Simulation summary

* Li3AuB4C4 in P2/m: r²SCAN density of states within about 0.4 eV of the Fermi level 0.061 states/eV per atom
* Na4Fe3ZnAs4 (sodium iron zinc arsenide) in Pmm2, +1% uniaxial strain along [100]: GGA-PBE density of states within about 0.4 eV of the Fermi level 0.633 states/eV per atom, spin polarisation near the Fermi level -31.28 %, largest spin moment on one atom 2.567 μB, energy relative to the unstrained cell 0.348 meV/atom, uniaxial stress, positive in tension 0.496 GPa
* Nb2W2S7Se in P3m1, -1.5% uniaxial strain along [1-100]: rev-vdW-DF2 (remark: doubtful) density of states within about 0.4 eV of the Fermi level 0.366 states/eV per atom
* W3MoS4Te4 in Pm: LDA density of states within about 0.4 eV of the Fermi level 0.325 states/eV per atom